First-principles data

CrO6Sr2Ta in I4/m | r²SCAN+U | average electron effective mass 0.69 m₀